Calculated properties

fluorinated α-Al2O3 (0001) surface with an F coverage of 15.3 nm⁻², reaction Al(CH3)2* + F* + Al(CH3)3(g) → Al(CH3)3* + AlF(CH3)2(g) at a top Al atom (originally bonded to 3 O and 3 F), 1.37 nm² cell by r2SCAN+rVV10 (remark: not checked against measurements) -> energy of reaction for ligand uptake 1.62 eV
fluorinated (-111) surface of monoclinic HfO2 with 18.3 F atoms per nm², reaction Hf(acnac)* + F* + Hacnac(g) → Hf(acnac)2* + HF(g) (acnac = 4-iminopent-2-en-2-olate) at a top Hf atom (originally bonded to already come out onto the surface, 6.3 Å from its site, and has 6 F), in a rebuilt form of the surface, 1.31 nm² cell by r2SCAN+rVV10 (remark: not checked against measurements; the surface has many rebuilt forms, and lower ones may exist; the surface is metastable, as it has a lower form) -> energy of reaction for ligand uptake -0.79 eV
amorphous AlF3, reaction Al(CH3)* + F* + CH4(g) → Al(CH3)2* + HF(g) at a top Al atom (originally bonded to 5 F), 1.39 nm² cell by HSE06-D3(BJ)//r2SCAN+rVV10 (remark: not checked against measurements; a state may be metastable; one site of one small amorphous model) -> energy of reaction for ligand uptake 2.86 eV